Calculated properties

Compound  Space group  System  Theory  Remark  Result
TaTiW2  F-43m  -  DFT (PBEsol)  -  elastic constant C44 79.09 GPa; ħω_p (directional average) 7.841 eV; mean ρ0 × λ over crystal directions 4.989 10⁻¹⁶ Ω m²; Poisson's ratio (Hill) 0.346; polycrystalline longitudinal sound velocity 4.712 km/s; transverse sound velocity vt of the polycrystalline aggregate 2.289 km/s
BiS6SbY2  Pm  -  DFT (LDA)  doubtful  reciprocal of the direction-averaged inverse hole effective mass 0.796 m_e
CaCd2Rb2Te4  C2/m  -  DFT (r2SCAN)  -  CBM effective mass 0.26 m_e
LaSiZn  Pmmm  -  hybrid DFT (HSE06)  doubtful: it includes the strain energy of another functional's geometry  ΔHf -0.69 eV atom⁻¹
TiTa2CN2  P-3m1  -  AM05  -  D(E) averaged from about 0.2 eV below to about 0.2 eV above EF 0.413 states/eV per atom
SSi  Cmc2_1  (010) biaxial strain, ε = +2%  HSE06+D3(BJ)  -  V/N 21.8 Å³ per atom
La2RbSe4Tl  P-6m2  lattice parameters set to RbY2TlSe4 values  DFT (PBEsol)  -  calculated energy gap 1.45 eV
C3GeSi3Sn5  Cm  -  DFT (PBEsol)  -  lowest zone-center optical phonon frequency (negative if imaginary) 66.45 1/cm
In4AlAs5  I-4m2  -  TASK  -  reciprocal of the direction-averaged inverse hole effective mass 0.149 m_e
In2S2Se2Sr  Cccm  -  DFT (PBEsol)  without LO-TO splitting  top zone-centre optical mode 334 1/cm
Nb  Fddd  -0.75% biaxial strain in the (010) plane  DFT (r2SCAN)  -  lowest zone-center optical phonon frequency (negative if imaginary) -41.28 1/cm
NaS2Sc  R3m  -  PET-OMat-S (machine-learned potential)  -  V/N 20.7 Å³ per atom
CdGa4P4Se  R3m  -  TASK  -  CBM effective mass 0.22 m_e
AsIn2P  Pmc2_1  -  DFT (r2SCAN)  -  calculated direct band gap 0.585 eV
BeKN  Cmce  -  PET-OMat-S (machine-learned potential)  doubtful: it relaxed to a cell whose proportions differ from the given one's by over 8%  ΔHf -0.53 eV atom⁻¹
TaW2N3  P4/mmm  -  optB86b-vdW  without LO-TO splitting  top zone-centre optical mode 648 1/cm